First-principles data

LDA on r2SCAN+rVV10 geometries predicts that a freestanding ZrO2 membrane with (101) faces and 6 cation layers, derived from the tetragonal P42/nmc polymorph (indexed on a 3.6 × 3.6 × 5.2 Å cell, with 2 H2O taken up on each face, doped with 1 Sr for Zr and 1 O vacancy per 45 Å² cell, dopants in the second cation layer) (remark: not checked against measurements; includes a lasting rearrangement of the host; sensitive to the arrangement of H) has a vacuum-level offset of the doped film minus that of the undoped film (dopant-side face relative to the opposite face) of -0.70 eV.
LDA on r2SCAN+rVV10 geometries gives a freestanding (111)-oriented Hf0.5Zr0.5O2 thin film 6 cation layers thick, cut from the ferroelectric orthorhombic Pca2_1 phase (P along c, Hf/Zr alternating planes, 1×2, +P face capped with 2 OH⁻ and −P face with 2 H⁺, 2×Y_Hf and 1×V_O per 91 Å² cell, dopants in the centre layers) (remark: not checked against measurements; sensitive to the arrangement of H; its sign can depend on which middle layer the dopants took) a ΔE_vac(doped) − ΔE_vac(undoped) with ΔE_vac taken as positive minus negative polar face of 0.07 eV.
r2SCAN on r2SCAN+rVV10 geometries gives a free-standing (001) film of 6 cation layers cut from monoclinic (P21/c) Hf0.5Zr0.5O2 (Hf and Zr in alternate planes, 2×1 cell, bare, doped with 1 N for O and 1 F for O per 53 Å² cell, dopants in the middle layers) (remark: not checked against measurements; its sign can depend on which middle layer the dopants took) a vacuum-level step of the doped film minus that of the undoped film (each as the originally higher-level face minus the other) of 0.42 eV.
PBEsol on r2SCAN+rVV10 geometries predicts that a freestanding (001)-oriented Hf0.5Zr0.5O2 thin film 6 cation layers thick, cut from the ferroelectric orthorhombic Pca2_1 phase (P along c, Hf/Zr alternating planes, 1×2, +P face capped with 2 OH⁻ and −P face with 2 H⁺, 2×Lu_Hf and 1×V_O per 53 Å² cell, dopants in the centre layers) (remark: not checked against measurements; includes a rearrangement of a face; sensitive to the arrangement of H; its sign can depend on which middle layer the dopants took) has a ΔE_vac(doped) − ΔE_vac(undoped) with ΔE_vac taken as positive minus negative polar face of -1.15 eV.
PBEsol on r2SCAN+rVV10 geometries predicts that a free-standing (100) film of 6 cation layers cut from polar orthorhombic (Pca21) Hf0.5Zr0.5O2 (polar axis c, Hf and Zr in alternate planes, 1×2 cell, bare, doped with 2 Ga for Hf and 1 O vacancy per 51 Å² cell, dopants in the middle layers) (remark: not checked against measurements; the doped film is only metastable; its sign can depend on which middle layer the dopants took) has a vacuum-level step of the doped film minus that of the undoped film (each as the originally higher-level face minus the other) of 0.62 eV.
PBEsol on r2SCAN+rVV10 geometries predicts that a freestanding Hf0.5Zr0.5O2 membrane with (101) faces and 6 cation layers, derived from the tetragonal P42/nmc polymorph (indexed on a 3.6 × 3.6 × 5.2 Å cell, Hf and Zr in alternate planes, with 2 H2O taken up on each face, doped with 2 La for Hf and 1 O vacancy per 45 Å² cell, dopants in the second cation layer at the face with the higher vacuum level before doping) (remark: not checked against measurements; sensitive to the arrangement of H) has a vacuum-level step of the doped film minus that of the undoped film (each as the originally higher-level face minus the other) of 0.57 eV.
r2SCAN on r2SCAN+rVV10 geometries gives a freestanding (001)-oriented ZrO2 thin film 6 cation layers thick, cut from the ferroelectric orthorhombic Pca2_1 phase (polar axis c, 1×2 cell, 2 OH⁻ on the positive face and 2 H⁺ on the negative face, co-doped with 1 Nb for Zr and 1 N for O per 53 Å² cell, dopants in the outermost cation layer at the positive face) (remark: not checked against measurements; includes a lasting rearrangement of the host; sensitive to the arrangement of H) a ΔE_vac(doped) − ΔE_vac(undoped) with ΔE_vac taken as positive minus negative polar face of -0.17 eV.